(101) surface of α-cristobalite SiO2 with 4.9 Q³ silanols/nm², band of the O-H stretch of weakly hydrogen-bonded OH bonded to Si (one mode per cell) at the reacting site before the step O-MoCl4* + H2S → O-MoCl3(SH)* + HCl (earlier: MoCl5 binds at O-H and loses Cl as HCl), cell area 1.6 nm² by r²SCAN+rVV10 -> mean length of the stretching bonds 0.969 Å, Cartesian force constant between the bond's two atoms (along the bond) 47.0 eV/Å², hydrogen-bond length from H to O 2.28 Å
amorphous In-Zn-O with In:Zn = 2:1, O atom (of a hydroxyl; neighbours In at 2.25 Å (which has 6 O), In at 2.29 Å (6 O), In at 2.30 Å (6 O); H at 0.983 Å; 0.98 Å from the defect) at interstitial H (charge +1; as a hydroxyl; nearest metals Zn at 2.4 Å, In at 2.5 Å, In at 2.6 Å, In at 2.7 Å and Zn at 2.8 Å) by r²SCAN with a full core hole (remark: such values missed their lab check; a learned potential made the glass) -> shift of the onset of the O K-edge absorption (relative to the same atom without the defect) 2.16 eV, shift of the centroid of the O K-edge absorption (relative to the same atom without the defect) 0.83 eV
amorphous indium gallium zinc oxide with an atomic ratio of In:Ga:Zn = 3:2:1, O atom (neighbours Ga at 1.80 Å (which has 4 O), In at 2.15 Å (6 O), In at 2.22 Å (6 O); 2.6 Å from the defect) at an O vacancy (charge 0; the missing O was bonded to 1 In, 2 Ga and 1 Zn; nearest metals Ga at 1.8 Å, In at 1.8 Å, Zn at 2.5 Å, Ga at 2.5 Å and Ga at 3.5 Å) by HSE06 ΔSCF on r²SCAN geometries (remark: not checked against measurements; a learned potential made the glass) -> core-level O 1s binding-energy shift (relative to its element's mean in the defect-free film) 0.40 eV
gas-phase abstraction pathway from VOCl3 + CH3 to VOCl2 + CH3Cl by ωB97M-V//ωB97X-D3(BJ) (remark: this method missed its lab check on transition metals' reaction enthalpies) -> reaction enthalpy at 298 K -66.9 kJ/mol, Gibbs energy of reaction at 100 °C and 1 bar -75.4 kJ/mol, Gibbs energy of reaction at 200 °C and 1 bar -76.9 kJ/mol, Gibbs energy of reaction at 300 °C and 1 bar -78.0 kJ/mol, Gibbs energy of reaction at 400 °C and 1 bar -78.8 kJ/mol
the transition state of the gas-phase oxidative addition Ru(cymene) + H2S → RuH(cymene)(SH), singlet path; cymene: p-cymene by ωB97X-D3(BJ) (remark: spin-contaminated) -> S-H distance (breaking bond) 1.38 Å, S-H Mayer bond order (breaking bond) 0.86, Ru-S distance (forming bond) 2.40 Å, Ru-S Mayer bond order (forming bond) 0.57, Ru-H distance (forming bond) 2.23 Å, Ru-H Mayer bond order (forming bond) 0.12
Os in P63/mmc, Te on Os's site at the I2 stacking fault on (0001) by r²SCAN -> Bader charge of Te (on the site nearest the fault plane) 0.28 e, distance from Te to its nearest atom (on the site nearest the fault plane) 2.765 Å, Bader charge of Te (far from the fault) 0.38 e, distance from Te to its nearest atom (far from the fault) 2.733 Å, relaxation volume (far from the fault) 5.6 Å³
Nb monomer at an A step (square microfacet) on Pt(111) by transition-state theory on RPBE with PBEsol's prefactor (remark: the same calculation in r2SCAN+rVV10 missed its lab check on barriers; the adatom is metastable, as it's lower once it enters or rearranges the surface; only a scale, as the barrier is under 3 kT) -> rate per path of hopping on the terrace (250 °C) 2.9e+11 s⁻¹, rate per path of hopping on the terrace (400 °C) 5.2e+11 s⁻¹
amorphous In-Zn-O with In:Zn = 1:1, O atom (neighbours Zn at 1.93 Å (which has 4 O), Zn at 2.04 Å (4 O), In at 2.21 Å (5 O), In at 2.47 Å (6 O); 2.46 Å from the defect) at an O vacancy (charge 0; the missing O was bonded to 2 In and 2 Zn; nearest metals Zn at 1.7 Å, In at 1.8 Å, In at 2.1 Å, Zn at 2.3 Å and Zn at 3.0 Å) by r²SCAN ΔSCF (remark: not checked against measurements; a learned potential made the glass) -> core-level O 1s binding-energy shift (relative to its element's mean in the defect-free film) 0.13 eV
Σ5 (210)[001] symmetric tilt GB in CsCl-type RuAl with Co on Ru sites, 2.51 solute atoms/nm² by GGA-PBEsol -> magnetic moment of the Co solute 1.49 μB
amorphous Sc2O3, reaction Sc-O + HF → Sc-F + H-O of one molecule with one Sc-O bond, at one 2.18 Å bond picked for a low transition state, with the attacked Sc bonded to 7 O, and the leaving O to 4 Sc at angles of 98°, 104° and 143° to the bond, in the product by r²SCAN+rVV10 (remark: a learned potential made the glass; other bonds change too; the molecule falls apart with no barrier; the attacked bond doesn't fully break) -> Bader charge of the attacked Sc 2.10 e, Bader charge of the leaving O -1.39 e, Bader charge of the molecule's F -0.83 e, Bader charge of the transferred H 0.62 e
amorphous InGaZnO4 with a surface OH density of 6.9 nm⁻², reaction O-H* + InCl3 → O-InCl2* + HCl (first ligand exchange), 1.16 nm² supercell by transition-state theory on HSE06-D3(BJ)//r²SCAN+rVV10 (remark: r2SCAN+rVV10 missed its lab check on barriers; a lower path may exist; a more strongly bound state lies off this path; one patch of a glass that a learned potential made; the gas binds more strongly elsewhere, from where a barrier would be higher; the products lie above the transition state) -> log10 of the rate constant of crossing the barrier in s⁻¹ (from the adsorbed state, 100 °C) -3.7, log10 of the rate constant of crossing the barrier in s⁻¹ (from the adsorbed state, 200 °C) 0.1
wurtzite AlN in P63mc, Mg on Al's site next to O on N's site, charge +1, spin 1/2, about Cs symmetry, nucleus: Al with 4 N at 1.87 to 1.91 Å, 1.91 Å from the atom with the most spin, mean of 2 alike by HSE (remark: the isotropic part lacks core polarization) -> isotropic ²⁷Al hyperfine coupling a -25.7 MHz, axial ²⁷Al hyperfine coupling b (A∥ = a + 2b) 0.94 MHz
4H-SiC in P63mc, Ta on C's site, 4H polytype, quasi-cubic (k) C site, charge +2, 1 unpaired electron, Ta relaxed off the site, no free-carrier scattering, 1e20 defects/cm³, averaged over directions by r²SCAN + T-matrix and Boltzmann transport (remark: this method missed its lab check on dopants that give free carriers; the defect's scattering is probably a little low; leaves out scattering by the defect's spin or reorientation) -> lattice thermal conductivity at 200 K 131 W/(m K), lattice thermal conductivity at 400 K 76.9 W/(m K), lattice thermal conductivity at 600 K 59.3 W/(m K)
Si, Pt-As pair (Pt_{Si}–As_{Si}), energetically preferred configuration in each charge state by HSE (remark: the spin is unsure) -> change in formation energy at a hydrostatic volume change of -1.5% (charge -1, Fermi level at the valence band top) 2 meV, change in formation energy at a hydrostatic volume change of +1.5% (charge -1, Fermi level at the valence band top) -4 meV, change in formation energy at +2% biaxial strain in the (001) plane in the most favourable orientation (charge -1, Fermi level at the valence band top) -427 meV, change in formation energy at +1% strain under uniaxial stress along [110] in the most favourable orientation (charge -1, Fermi level at the valence band top) -106 meV
ordered Hf0.5Zr0.5O2 in Pc, Y-W pair (Y_{Hf}–W_{Hf}), polar orthorhombic phase, Hf and Zr in alternate (001) planes, charge -1, spin 1, about C1 symmetry, nucleus: W with 7 O at 2.03 to 2.29 Å, part of the defect and with the most spin by r²SCAN on HSE06 geometries -> net spin on the atom (in its Voronoi cell) 1.470 electrons
adsorbate-free W(110), surface W atom (bonded to 10 W, and to As of the adsorbate; 0.1 Å above the adsorbate-free surface's top heavy atom) beside intact adsorbed AsH3, θ = 0.88 nm⁻² by RPBE ΔSCF on r²SCAN+rVV10 geometries (remark: its lab check passed, but had no case like this; at best metastable, as a reacted form is lower) -> core-level W 4f7/2 binding energy (from the Fermi level, calibrated to one measured line) 31.07 eV, core-level W 4f7/2 binding-energy shift (relative to the substrate's own line) -0.32 eV
GaSb, Ga-site Ti (Ti_{Ga}), energetically preferred configuration in each charge state by r²SCAN (remark: not checked against measurements) -> transition level above valence band (0/-1) 0.40 eV, pressure coefficient of the transition level's height above the valence band (0/-1) 2 meV/GPa, pressure coefficient of the transition level's depth below the conduction band (0/-1) 139 meV/GPa
oxidation of the Ge–Si bond in SiGe (modeled by the cluster GeH(SiH3)2-SiH3) by H2O2 combined with HF in aqueous solution, +3 explicit H2O, [preassociated etchant] = 1 M, stepwise oxidation by ωB97M-V/C-PCM//B3LYP-D4 (remark: this method missed its lab check; the change with temperature is unreliable; ωB97M-V's barriers for Ge and SiGe are far above those from measured etch rates) -> log10 of the Eyring rate per bond in s⁻¹ (80 °C, 1 mol/L of preassociated etchant) -8.7
the reactant complex of the gas-phase ligand exchange MoHF5 + AlH3 → MoH2F4 + AlH2F, singlet by ωB97M-V//ωB97X-D3(BJ) (remark: not checked against measurements) -> enthalpy at 298 K relative to the separated reactants -28.3 kJ/mol
zinc-blende InP in F-43m, C on P's site next to a vacancy of P, charge +1, spin 1/2, about Cs symmetry, nucleus: In with 4 P at 2.55 to 2.58 Å, 4.1 Å from the atom with the most spin by HSE (remark: this charge is never the stable one; the isotropic part lacks core polarization) -> isotropic ¹¹⁵In hyperfine coupling a 43.9 MHz, axial ¹¹⁵In hyperfine coupling b (A∥ = a + 2b) 4.04 MHz
short-circuited Mo(110)/HfO2(001)/Mo(110) capacitor with a polar Pca2_1 film, 8 cation planes thick, bcc Mo strained to fit the film, abrupt single-domain model, polarization counted from cubic fluorite, with 1/2 N added for each outermost cation at its top interface, polarized toward the top interface, at the interface that the polarization points toward by r²SCAN+rVV10 (remark: not checked against measurements) -> areal density of contacts from the film's N to the electrode's Mo 11.5 per nm², shortest length of contacts from the film's N to the electrode's Mo 2.04 Å, mean length of contacts from the film's N to the electrode's Mo 2.13 Å, areal density of contacts from the film's O to the electrode's Mo 12.7 per nm², shortest length of contacts from the film's O to the electrode's Mo 2.13 Å, mean length of contacts from the film's O to the electrode's Mo 2.21 Å
polar o-phase HfO2 (Pca21, No. 29) with Se at an anion-site fraction of 6.25%, no applied stress or strain, modeled with a Hf32O60Se4 cell by HSE (remark: not checked against measurements) -> mean optical permittivity 4.94
Al(CH3)3Cl* + Rh(CO)2* → Al(CH3)2Cl* + Rh(CH3)(CO)2* on Rh(100) by r²SCAN+rVV10//rev-vdW-DF2 (remark: the same calculation in rev-vdW-DF2 missed its lab check; the path may rise further; a lower minimum lies just before the saddle; only an estimate, as no saddle converged; further bonds break past the saddle) -> activation barrier from the separately adsorbed reactants 0.26 eV
Ge(001)-(2×1) with all other surface sites capped by H, reaction SiCl4(g) → SiCl3* + Cl* (dissociative adsorption; SiCl3 goes to the Ge atom and Cl to the Sn atom) at neighbouring atoms of two dimers in one row (bare Ge and bare Sn), 2.56 nm² surface cell by r²SCAN+rVV10 -> Si-Ge distance at the transition state (a bond that the reaction forms) 2.93 Å, Cl-Sn distance at the transition state (a bond that the reaction forms) 3.57 Å, Si-Cl distance at the transition state (a bond that the reaction breaks) 2.07 Å, lower bound on the transition state's imaginary frequency 71 cm-1
N2O on anatase TiO2(101) fluorinated to 5.2 nm⁻² terminal F plus 5.2 nm⁻² bridging F, molecular adsorbate, areal density 0.86 nm⁻² by RPBE-D3//r²SCAN+rVV10 (remark: not checked against measurements) -> adsorption energy (negative if bound) -0.18 eV
amorphous Ga-Zn-O with Ga:Zn = 1:2, Zn atom (bonded to 4 O; 3.60 Å from the defect) at an O vacancy with one H 3.9 Å away (charge -1; as H on metal; the missing O was bonded to 1 Ga and 3 Zn; the metals nearest to the vacant site are Zn at 1.5 Å, Zn at 1.6 Å, Zn at 1.8 Å, Zn at 2.0 Å and Zn at 3.3 Å) by r²SCAN (remark: not checked against measurements; a learned potential made the glass; metals trap two of the electrons, and in HSE06 such forms are almost never as stable as charge +1; without the cell's charged background, about 0.2 eV higher per unit of positive charge; with the core hole its sign may differ) -> initial-state Zn 1s binding-energy shift (relative to its element's mean in the defect-free film) 0.24 eV, initial-state Zn 1s binding-energy shift (relative to the same atom without the defect) 0.10 eV
adsorbate-free GaP(110), reaction Ga(C2H5)3(g) → Ga(C2H5)2* + C2H5* (dissociative adsorption; Ga(C2H5)2 goes to the P atom and C2H5 to the Ga atom) at two bonded surface atoms (bare Ga and bare P), 1.25 nm² supercell by rev-vdW-DF2//r²SCAN+rVV10 (remark: not checked against measurements) -> adsorption energy before reaction (negative if bound) -1.31 eV, reaction energy (from the separated reactants to the product) -1.60 eV
aqueous conversion of [Zr(C3H3O4)(OH)(H2O)4]²⁺ (pentagonal bipyramidal, singlet, ligand bound by 2 carboxyl O, protonated at carboxyl O) to [Zr(C3H3O4)(OH)(H2O)5]²⁺ (dodecahedral, singlet, ligand bound by 2 carboxyl O, protonated at carboxyl O), balanced by liquid water; ligand, in any protonation state: malonate by PBE0-D3(BJ)/SMD//B3LYP-D4 with no outer waters (remark: not checked against measurements) -> standard Gibbs energy change at 25 °C 10.5 kJ/mol
fluorinated wurtzite ZnO(10-10) with 11.9 F per nm², Cl atom (in Cl3Zr; bonded to Zr, and to 2 Zn of the surface) of reacted ZrCl4 (split into Cl3F2Zr (with F2 from the slab, on O and Zn) and Cl (on Zn)), θ = 0.75 nm⁻² by r²SCAN+rVV10 (remark: the surface is metastable, as it has a lower form; other products may be lower) -> bond length Cl-Zr 2.71 Å, shortest bond length Cl-Zn (to the surface) 2.36 Å, longest bond length Cl-Zn (to the surface) 2.56 Å, height above the adsorbate-free surface's top heavy atom 0.4 Å
CuAl2 in I4/mcm, Cu-site Re (Re_{Cu}), rich limits from the elemental reference phases or the onset of spontaneous vacancy formation, neglecting secondary compound phases by RPBE on r²SCAN geometries (remark: not checked against measurements) -> solution energy (Cu-rich, Re from bulk Re) 0.49 eV, solution energy (Al-rich, Re from bulk Re) 0.04 eV
•N≡Al2Ga center near the SiO2 interface with polar Al0.25Ga0.75N surfaces, 0.8 Å into the Al0.25Ga0.75N from interface 2, the N face, (000-1), of Al0.25Ga0.75N against SiO2, total charge 0, reaction: N-H + H′2 → N-H′ + HH′ by RPBE (remark: one path at one site in one model; not checked against measurements) -> forward barrier 1.40 eV, reverse barrier 1.40 eV, reaction energy (final less initial state) 0.00 eV
Li-Ti codoped zincblende GaN with 2.08% and 4.17% of the cations replaced, respectively, fully relaxed, single Ga45Ti2LiN48 SQS by r²SCAN+rVV10 (remark: not checked against measurements) -> energy relative to the wurtzite phase 22.0 meV per formula unit